We ran r2SCAN+rVV10 on a neutral Zn atom on Ga's site in H-covered GaN(000-1) (H on three top atoms in four, 1.05 nm² cell) (remark: the polar slab has an unscreened field) and found that its mean length of the Zn atom's bonds to the host (in the second atomic layer) is 1.99 Å, its mean length of the Zn atom's bonds to the host (in the fourth atomic layer) is 2.01 Å and its mean length of the Zn atom's bonds to the host (in the sixth atomic layer) is 2.01 Å.